DFT results

WMo3Se8 (P-6m2), +0.5% uniaxial strain along [1-100]
functional: PBE+D3(BJ)
lowest zone-centre optic mode frequency (negative when imaginary): 19.41 1/cm
average ε_∞: 14.03

B8N7P (Pm)
functional: r2SCAN
theoretical E_g^dir: 0.688 eV